DFT results

According to MACE-MPA-0+D3(BJ) (machine-learned potential), InScZnO4 (space group R3m) (-1.5% uniaxial strain parallel to [1-100]) has an energy relative to the unstrained cell of 1.167 meV/atom and a uniaxial stress, positive in tension of -1.901 GPa.
At the PBE level, Fe3Hf2Si2P2 (space group Cmce) shows a volume of 13.1 Å³ per atom.
At the AM05 level, LuF3 (space group P-3m1) (at 12 gigapascals) shows a calculated band gap of 6.99 eV.
At the LDA level, Cd2SeTe (space group P3m1) shows an elastic constant C44 of 12.46 GPa, a Poisson's ratio (Hill average) of 0.363, a longitudinal speed of sound in a polycrystal of 3.436 km/s, a transverse speed of sound in a polycrystal of 1.595 km/s and an elastic Debye temperature of 171.2 K.
At the PBE level, ZrW3O8 (space group P-4m2) (remark: doubtful) shows a density of states within about 0.4 eV of the Fermi level of 0.407 states/eV per atom.
According to PBEsol, RuCo3Si4 (space group R3) (+3% shear strain between [0001] and [1-100]) has a magnetic moment of 0.10 μB per atom.
According to CHGNet 0.3.0 (machine-learned potential), HfTiNb2C2N2 (space group P3m1) (-1% uniaxial strain along [11-20]) has a volume of 11.1 Å³ per atom.
At the PET-OMat-S (machine-learned potential) level, V4Co4N (space group Imm2) (-1% uniaxial strain parallel to [010]) shows a volume of 11.1 Å³ per atom.